Computed values

Within PBEsol, As substituting for O (site 2 of 3) in Ca3TeO6 in P21/c (1 in 24) is found to have a net μ_spin per cell of 1 μB and a maximum atom-resolved spin moment of 0.378 μB.
Sr2HgGe(110) in Fm-3m (d_slab = 8.2 Å) was studied in HSEsol+SOC, where its calculated E_g equals 0.00 eV.